{"formula": "CH2 adsorbed on Ir(211) precovered with 8.2 CH3 per nm²", "case": "1.09 nm² cell", "xc": "rev-vdW-DF2", "remark": "the layer rearranges into a higher form than its reference, and a lower one may exist", "q_Bader(ads) [e]": -0.26, "adsorption-induced work function change [eV]": -0.15, "top harmonic vibrational frequency of the adsorbed species [1/cm]": 2981}
{"formula": "CH3CH2OH adsorbed on Ru(0001) precovered with 11.8 F per nm²", "case": "1.02 nm² cell", "xc": "rev-vdW-DF2", "q_Bader(ads) [e]": 0.25, "adsorption-induced work function change [eV]": -0.83, "top harmonic vibrational frequency of the adsorbed species [1/cm]": 3062}
{"formula": "SiH2I2(ads) on Si-terminated t-WSi2(112) (F precoverage = 14.5 nm⁻²)", "case": "slab cell with a surface area of 1.24 nm²", "xc": "rev-vdW-DF2", "remark": "the surface itself rearranges; the layer rearranges into a lower form than its reference; may include a further rebuilding of the surface", "q_Bader(ads) [e]": 0.10, "adsorption-induced work function change [eV]": -0.17, "top harmonic vibrational frequency of the adsorbed species [1/cm]": 2204}
{"formula": "H adsorbed as a single atom on RhAl(110) with Al/Rh termination and 3.0 AlCl units per nm² preadsorbed", "case": "slab cell with a surface area of 1.01 nm²", "xc": "rev-vdW-DF2", "remark": "the search may have missed a lower arrangement of the layer", "q_Bader(ads) [e]": -0.31, "adsorption-induced work function change [eV]": -0.07, "top harmonic vibrational frequency of the adsorbed species [1/cm]": 1100}